Within r2SCAN+rVV10, the reaction MoOCl4 → MoOCl2* + Cl* + Cl* (in which further bonds part too, opening one of the surface's Si-O bonds) on dried a-SiO₂ substrate with strained Si exposed at the surface and free OH at 1.4 groups/nm² (1.45 nm² cell) (remark: one patch of a glass that a learned potential made; other bonds change too; the slab has a lower form) is found to have an interatomic distance across the newly formed Mo–O bond in the relaxed product of 1.87 Å and an interatomic distance across the newly formed Cl–Si bond in the relaxed product of 2.03 Å.

The reaction O-Si(SiCl3)Cl2* + H2O → O-Si(SiCl3)Cl(OH)* + HCl (co-reactant's ligand exchange; following O-H* + Si2Cl6 → O-Si(SiCl3)Cl2* + HCl; the grafted Si is bonded to one O of the surface; SiCl3 = trichlorosilyl) on amorphous InGaZnO₄ surface with an OH density of 6.9 nm⁻² (1.16 nm² cell) was studied in ωB97M-V//r2SCAN+rVV10 (remark: r2SCAN+rVV10 missed its lab check on barriers; one patch of a glass that a learned potential made), where its activation energy referenced to an intermediate equals 0.84 eV, its saddle-point energy relative to the separated reactants equals -0.02 eV, its reverse barrier from an intermediate equals 0.62 eV and its overall energy barrier including desorption (largest rise from any state to a later one) equals 0.88 eV.